{"compound": "the gas-phase protolysis Ir(CH2CHCHCH2)Cp + HI → Ir(CH2CHCHCH2)I + CpH", "method": "ωB97X-D3(BJ)", "Ir–I internuclear separation for the new bond in the first-listed product [Å]": 2.52, "Mayer bond order of the first product's new iridium–iodine bond": 1.02, "Hirshfeld charge of Ir in the first product [e]": 0.11, "newly formed H–C bond distance in product 2 [Å]": 1.11, "Mayer bond order (MBO) of the newly formed H–C bond in the second product": 0.92}
{"compound": "amorphous phase of In-Ga-Zn-O with 5:1:3 cation stoichiometry", "system": "O atom (bonded to 2 In, 1 Ga and 1 Zn; to 1 In, 1 Ga and 1 Zn without the defect; 2.19 Å from the defect) at an O vacancy (charge +2; the missing O was bonded to 2 In and 2 Zn; nearest metals In at 2.3 Å, In at 2.5 Å, Zn at 2.5 Å, Zn at 2.7 Å and Zn at 2.8 Å)", "method": "LAK on r²SCAN geometries", "remark": "such values missed their lab check; a learned potential made the glass; includes a lasting rearrangement of the glass", "electric quadrupole coupling constant C_Q of the O-17 nucleus [MHz]": 3.16}